Calculated properties

Ge(100)-(2×1), with one OH and one H on each dimer, and every OH on the same side of the row, reaction O-H* + Sn(NMe2)4 → O-Sn(NMe2)3* + HNMe2 (first ligand exchange), 1.28 nm² cell | r2SCAN+rVV10 | zero-point correction to the activation barrier (from the adsorbed state): -0.07 eV | zero-point correction to the transition-state energy (relative to the separated reactants): -0.05 eV | zero-point correction to the adsorption energy before reaction: 0.02 eV | zero-point correction to the reaction energy (from the separated reactants to the separated products): 0.02 eV
amorphous SiO2 surface with 4.1 OH nm⁻², etch step (*O)3Si(OH) + HF(g) + H2O(g) → (*O)2SiF(OH) + *OH + H2O(g) (HF breaking the Si-O back bond, with H2O as the proton's relay), at a site where one Si atom starts bonded to O at 1.60, O at 1.63, O at 1.64, O at 1.64 Å, 1.45 nm² cell | r2SCAN+rVV10 (remark: one patch of a glass that a learned potential made; one site of one small amorphous model; the surface is metastable, as it has a lower form) | zero-point correction to the activation barrier (from the adsorbed state): -0.02 eV | zero-point correction to the transition-state energy (relative to the separated reactants): 0.19 eV | zero-point correction to the co-adsorption energy of both molecules before reaction: 0.21 eV | zero-point correction to the reaction energy (from the separated reactants to the separated products): 0.09 eV
NH2/NH-terminated a-Si3N4 (4.3 NH2 nm⁻², 4.3 NH nm⁻²), etch step (*N)3Si(NH2) + HF(g) + NH3(g) → (*N)2SiF(NH2) + *NH + NH3(g) (HF breaking the Si-N back bond, with NH3 as the proton's relay), at the Si that starts bonded to N at 1.72, N at 1.75, N at 1.77 and N at 1.77 Å, whose 1.77 Å bond breaks, 1.16 nm² cell | r2SCAN+rVV10 (remark: one patch of a glass that a learned potential made; one site of one small amorphous model; the surface is metastable, as it has a lower form) | zero-point correction to the activation barrier (from the adsorbed state): -0.10 eV | zero-point correction to the co-adsorption energy of both molecules before reaction: 0.23 eV
H:Si(100)-2×1 with both atoms of every dimer singly terminated, reaction Si-H* + SiH2Me2 → Si-SiHMe2* + H2 (ligand exchange on a hydrogen-ended surface), 1.18 nm² cell | r2SCAN+rVV10 | zero-point correction to the activation barrier (from the adsorbed state): -0.06 eV | zero-point correction to the transition-state energy (relative to the separated reactants): -0.03 eV | zero-point correction to the adsorption energy before reaction: 0.02 eV | zero-point correction to the reaction energy (from the separated reactants to the separated products): -0.13 eV